At the DFT-HSE06 level, Rh6AlHf2Sc3 (Immm) (remark: doubtful: the cell and its end members may not have kept one structure) shows an excess enthalpy over a mechanical mixture of Fm-3m ScHfRh2 and Fm-3m ScAlRh2 of 17.41 meV atom⁻¹.